| Formula | Case | Theory | Remark | Shift of the top interface's electron barrier from the unmodified interface's [eV] |
|---|---|---|---|---|
| a shorted capacitor of polar (Pca21) Hf0.5Zr0.5O2 (111) between Ru(0001) electrodes | 6 cation planes thick, ordered alloy, hcp Ru strained to fit the film, abrupt single-domain model, polarization counted from cubic fluorite, with Pt in place of the metal of the electrode's first plane at its top interface, polarized toward the top interface | TASK on r²SCAN+rVV10 geometries | not checked against measurements | 0.09 |